First-principles data

formula & symmetry & system & functional & remark & result \\
\hline
removal of one iodine atom from an isolated RhI$_{2}$ molecule to leave RhI & - & - & CCSD(T)//ωB97X-D3(BJ) & not checked against measurements; a ground state's spin is unsure & 0 K bond dissociation energy 1.98 eV \\
MgO & Fm-3m & S on O's site, neutral, 1e20 defects/cm³ & HSE06 (partly with r2SCAN force constants) + T-matrix and Boltzmann transport & the same calculation in r2SCAN missed its lab check & decrease in the lattice contribution to the thermal conductivity at room temperature 21 %; extra thermal resistivity at room temperature 4.9 m K/kW \\
SiClN(CH$_{3}$)$_{2}$ on the Si-terminated (110) surface of Mo$_{5}$Si$_{3}$ & - & - & rev-vdW-DF2 & - & net Bader charge of the adsorbate -0.10 e; work function shift on adsorption at 1 adsorbate per 1.01 nm² -0.32 eV; top harmonic vibrational frequency of the adsorbed species 3044 1/cm \\
wurtzite Al0.75Sc0.25N with Y on 8.33% of the cation sites & - & (0001) film at -2% biaxial strain, one quasi-random Al32Sc12Y4N48 cell & r²SCAN & not checked against measurements & static dielectric constant perpendicular to c at fixed strain 9.56; ε$_{33}$^S (static) 12.19 \\
gas-phase dissociative electron attachment e⁻ + InMe(OMe) → In(OMe) + CH3⁻ & - & - & r2SCAN-D4//ωB97X-D3(BJ) & not checked against measurements & thermodynamic energy threshold E$_{thr}$ at 0 K 0.77 eV \\
gaseous GaH3(PMe3) & - & name: trihydrido(trimethylphosphine)gallium & binary-encounter-Bethe (BEB) theory on Hartree-Fock orbitals with an ωB97M-V threshold & not checked against measurements & total electron ionization cross section at 70 eV 16.6 Å²; total electron ionization cross section at 100 eV 15.9 Å²; total electron ionization cross section at 200 eV 12.4 Å²; total electron ionization cross section at 500 eV 7.33 Å²; total electron ionization cross section at 1000 eV 4.49 Å² \\
RhCl(PF3)2* on Rh(211) & - & - & rev-vdW-DF2 & a bond is so stretched that an adsorbate may be little more than its pieces; some starts fell apart, so it may be short-lived & shortest adsorbate-surface Rh-Rh bond length 2.67 Å; minimum adsorbate–surface Cl–Rh distance 2.47 Å; minimum adsorbate–surface P–Rh distance 2.43 Å; maximum Rh-P bond length within the adsorbate 2.27 Å; maximum F-P bond length within the adsorbate 1.61 Å \\
gaseous IrO2I⁺ & - & cation of: iododioxoiridium & ωB97M-V//ωB97X-D3(BJ) & - & ground-state 2S + 1 value 2 \\